DFT results

When KInS (space group Cmcm, #63) is calculated with PET-MAD-S 1.6 (machine-learned potential), the shear modulus (Hill average) is 12.37 GPa, the Young's modulus (Hill average) is 31.71 GPa, the Poisson's ratio (Hill average) is 0.282, the longitudinal speed of sound in a polycrystal is 3.410 km/s, the transverse speed of sound in a polycrystal is 1.878 km/s and the elastic Debye temperature is 202.0 K.